First-principles data

According to r2SCAN+rVV10, a surface N atom (bonded to H and Si, and to C of the adsorbate; 0.4 Å below the adsorbate-free surface's top heavy atom) beside reacted MeCHO (inserted into a surface Si-N bond) on amorphous Si₃N₄ slab terminated by NH₂ (4.3 nm⁻²) and NH (4.3 nm⁻²) (coverage = 0.86/nm2) (remark: one small patch, and a learned potential made the glass; the surface is metastable, as it has a lower form; other products may be lower) has a bond length N-H of 1.01 Å, a bond length N-Si of 1.73 Å and a bond length N-C (to the adsorbate) of 1.43 Å.
At the r2SCAN+rVV10 level, an N atom (in a molecule with no bond to the surface; bonded to H, C and N; donating an H bond to O) of intact adsorbed 1,2,4-triazole on SiO₂ (amorphous, 4.1 surface OH per nm²) (coverage = 0.69/nm2) (remark: one small patch, and a learned potential made the glass; the surface is metastable, as it has a lower form) shows a bond length N-H of 1.02 Å, a bond length N-C of 1.33 Å, a bond length N-N of 1.35 Å, a hydrogen-bond length from H to its acceptor (donated to O) of 1.92 Å and a height above the adsorbate-free surface's top heavy atom of -0.3 Å.